Simulation summary

According to hybrid DFT (HSE06), cubic WRhNi$_4$ (No. 216) has a density of states within about 0.2 eV of the Fermi level of 0.668 states/eV per atom.

At the rSCAN level, TiCo2Al3 (P4/mmm) shows a density of states within about 0.2 eV of the Fermi level of 0.481 states/eV per atom.

According to DFT (PBEsol), orthorhombic In$_4$BSb$_5$ (No. 44) (biaxially strained by -0.5% in the (001) plane) has a density of states within about 0.2 eV of the Fermi level of 0.062 states/eV per atom, an energy relative to the unstrained cell of 0.346 meV/atom and a mean in-plane stress, positive in tension of -0.352 GPa.

At the revTPSS level, tetragonal TiIn$_3$ (No. 139) shows a density of states within about 0.2 eV of the Fermi level of 0.503 states/eV per atom and a mean Fermi velocity of 4.454 10⁵ m/s.

According to DFT (PBEsol), Ti4RuPd (P4/mmm) has a density of states within about 0.2 eV of the Fermi level of 0.681 states/eV per atom, a shear modulus (Hill average) of 80.91 GPa, a Young's modulus (Hill average) of 209.0 GPa, an elastic constant C11 of 289.0 GPa, an elastic constant C12 of 106.5 GPa and an elastic constant C13 of 124.1 GPa.

At the SCAN level, tetragonal MgYLu$_2$O (No. 123) shows a density of states within about 0.2 eV of the Fermi level of 0.491 states/eV per atom.

According to DFT (PBEsol), tetragonal SrMo$_2$Si$_2$C (No. 123) has a density of states within about 0.2 eV of the Fermi level of 0.474 states/eV per atom, a shear modulus (Hill average) of 104.2 GPa, a Young's modulus (Hill average) of 255.5 GPa, an elastic constant C11 of 387.1 GPa, an elastic constant C12 of 76.16 GPa and an elastic constant C13 of 69.82 GPa.

At the r²SCAN+rVV10 level, cubic Sn$_4$O (No. 221) shows a density of states within about 0.2 eV of the Fermi level of 0.296 states/eV per atom.

At the r²SCAN+rVV10 level, tetragonal Nb$_5$Ru (No. 123) (+1.6% strain along the [100] axis, no transverse cell relaxation) shows a density of states within about 0.2 eV of the Fermi level of 0.775 states/eV per atom.

At the PBEsol+D3(BJ) level, epsilon1-Cu3Ge (Pmmn) (+1% biaxial strain in the (010) plane) shows a density of states within about 0.2 eV of the Fermi level of 0.280 states/eV per atom.

According to LDA (VWN), tetragonal SrAgGaGe$_2$ (No. 119) has a density of states within about 0.2 eV of the Fermi level of 0.290 states/eV per atom.

According to DFT (r2SCAN), Zr2Cu2GaAl (P-6m2) has a density of states within about 0.2 eV of the Fermi level of 0.731 states/eV per atom, a Drude plasma energy (mean over directions) of 4.114 eV, a Drude plasma energy (in the basal plane) of 3.982 eV, a Drude plasma energy (along c) of 4.365 eV, a resistivity times mean free path, ρλ (mean over directions) of 12.25 10⁻¹⁶ Ω m² and a resistivity times mean free path, ρλ (in the basal plane) of 13.49 10⁻¹⁶ Ω m².

At the DFT (LDA) level, cubic trinickel aluminide (Ni$_3$Al) (No. 225) shows a density of states within about 0.2 eV of the Fermi level of 0.670 states/eV per atom and a mean Fermi velocity of 3.186 10⁵ m/s.

At the r²SCAN+SOC level, cubic MgRhAgGa (No. 216) shows a density of states within about 0.2 eV of the Fermi level of 0.436 states/eV per atom and a mean Fermi velocity of 7.545 10⁵ m/s.

According to OFR2, Ta2Co3Al (Cmmm) has a density of states within about 0.2 eV of the Fermi level of 0.925 states/eV per atom.

At the vdW-DF3-opt2 level, orthorhombic RuIr$_3$ (No. 47) shows a density of states within about 0.2 eV of the Fermi level of 0.964 states/eV per atom, a mean Fermi velocity of 5.331 10⁵ m/s and an energy relative to the I4/mmm structure of 6.28 meV/atom.

According to HISS, Ti3Pd5 (P4/mmm) (+3% biaxial strain in the (001) plane, other dimensions held) has a density of states within about 0.2 eV of the Fermi level of 0.400 states/eV per atom, an energy relative to the unstrained cell of 32.07 meV/atom and a mean in-plane stress, positive in tension of 10.49 GPa.

At the DFT (r2SCAN) level, tetragonal MgCoO$_2$ (No. 123) (remark: not the ground state; doubtful: the run may have ended in a false, metastable or unconverged electronic or spin state) shows a density of states within about 0.2 eV of the Fermi level of 0.447 states/eV per atom, a mean Fermi velocity of 1.852 10⁵ m/s, a spin polarisation near the Fermi level of -51.24 % and a largest spin moment on one atom of 2.522 μB.

At the DFT (PBEsol) level, orthorhombic B$_5$N$_3$Sb$_2$ (No. 44) shows a density of states within about 0.2 eV of the Fermi level of 0.151 states/eV per atom, a shear modulus (Hill average) of 59.64 GPa, a Young's modulus (Hill average) of 145.1 GPa, a Poisson's ratio (Hill average) of 0.216, a longitudinal speed of sound in a polycrystal of 5.578 km/s and a transverse speed of sound in a polycrystal of 3.357 km/s.

According to hybrid DFT (HSE06), hexagonal Ti$_2$RhPtGa$_2$ (No. 187) (+2.4% (0001) biaxial strain, out-of-plane dimension fixed) has a density of states within about 0.2 eV of the Fermi level of 0.352 states/eV per atom, an energy relative to the unstrained cell of 22.68 meV/atom and a mean in-plane stress, positive in tension of 9.767 GPa.

At the rVV10 level, cubic Ag$_7$Sn (No. 225) shows a density of states within about 0.2 eV of the Fermi level of 0.264 states/eV per atom.

At the DFT (LDA) level, TiPt6Pd (P4/mmm) (at 5 GPa) shows a density of states within about 0.2 eV of the Fermi level of 0.880 states/eV per atom.

At the DFT (PBEsol) level, tetragonal Ni$_4$Zn$_3$Al (No. 139) (pressurized to 5 GPa) shows a density of states within about 0.2 eV of the Fermi level of 0.345 states/eV per atom.

According to v2-sregTM, trigonal AuPbBi (No. 156) (fixed AuSnBi cell) has a density of states within about 0.2 eV of the Fermi level of 0.468 states/eV per atom and a mean Fermi velocity of 10.83 10⁵ m/s.

At the DFT (r2SCAN) level, tetragonal W$_5$Fe (No. 123) shows a density of states within about 0.2 eV of the Fermi level of 0.467 states/eV per atom, a spin polarisation near the Fermi level of 1.45 % and a largest spin moment on one atom of 2.550 μB.

According to DFT (PBEsol), orthorhombic nickel trialuminide (NiAl$_3$) (No. 47) has a density of states within about 0.2 eV of the Fermi level of 0.407 states/eV per atom, a shear modulus (Hill average) of 40.59 GPa, a Young's modulus (Hill average) of 109.2 GPa, a Poisson's ratio (Hill average) of 0.344, a longitudinal speed of sound in a polycrystal of 6.396 km/s and a transverse speed of sound in a polycrystal of 3.115 km/s. Measurements on NiAl3 (Pnma) find a Young's modulus of 143 GPa.

According to DFT (r2SCAN), tetragonal ordered Ba$_{0.5}$Ca$_{1.5}$Zn (No. 99) (fixed BaSr$_3$Zn$_2$ cell) (remark: doubtful) has a density of states within about 0.2 eV of the Fermi level of 0.947 states/eV per atom.

According to DFT (PBEsol), rhombohedral In$_2$SiS (No. 166) has a density of states within about 0.2 eV of the Fermi level of 0.405 states/eV per atom and a mean Fermi velocity of 8.221 10⁵ m/s.

According to TASK, In5P2AsN2 (R3m) has a density of states within about 0.2 eV of the Fermi level of 0.062 states/eV per atom.

According to hybrid DFT (HSE06), TiPtRhZn (I-4m2) has a density of states within about 0.2 eV of the Fermi level of 0.276 states/eV per atom and a mean Fermi velocity of 7.301 10⁵ m/s.

According to HSE12, cubic TiGe (No. 198) (fixed CrGe cell) has a density of states within about 0.2 eV of the Fermi level of 0.498 states/eV per atom.

According to r²SCAN+rVV10, cubic Co$_7$Cu (No. 225) has a density of states within about 0.2 eV of the Fermi level of 0.872 states/eV per atom, a spin polarisation near the Fermi level of -68.53 % and a largest spin moment on one atom of 1.925 μB.